First-principles data

formula  symmetry  functional  calculated band gap [eV]
Sn$_{6}$SiO$_{8}$  F$\bar{4}$3m  B3LYP  2.81